First-principles data

an O vacancy with added N near the interface of SiO2 on Si0.75Ge0.25(001) strained to Si, 0.3 Å into the Si0.75Ge0.25 from interface 1 / DFT (r2SCAN) (remark: one site in one model; one charge is only metastable; the same calculation in HSE06 missed its lab check) / 0/-1 trap level above the Si0.75Ge0.25 valence band edge -0.13 eV